Calculated properties

ZnFeGe2O6 (C2/c)
functional: r²SCAN+U shifted to the HSE06 gap
calculated onset above band gap: 2.15 eV
onset of direct absorption at 10 per μm: 4.74 eV
direct absorption at 589 nm: 0.11 per μm
efficiency of an ideal solar cell 0.5 μm thick by direct absorption: 3.3 %

Zn2NiAsO6 (C2/c)
functional: r²SCAN+U shifted to the HSE06 gap
calculated onset above band gap: 0.10 eV
onset of direct absorption at 10 per μm: 2.82 eV
direct absorption at 589 nm: 0.00 per μm
efficiency of an ideal solar cell 0.5 μm thick by direct absorption: 8.1 %

CrTiVO6 (chromium titanium vanadium oxide) (P42nm, No. 102)
functional: r²SCAN+U shifted to the HSE06 gap
calculated onset above band gap: 0.15 eV
onset of direct absorption at 10 per μm: 2.16 eV
direct absorption at 589 nm: 8.2 per μm
efficiency of an ideal solar cell 0.5 μm thick by direct absorption: 21.8 %

K2TbDySe4 (potassium terbium dysprosium selenide) (P2/m, No. 10)
functional: r²SCAN+rVV10 shifted to the HSE06 gap
remark: 4f levels left out
calculated onset above band gap: 0.77 eV
onset of direct absorption at 10 per μm: 3.57 eV
direct absorption at 589 nm: 0.00 per μm
efficiency of an ideal solar cell 0.5 μm thick by direct absorption: 1.1 %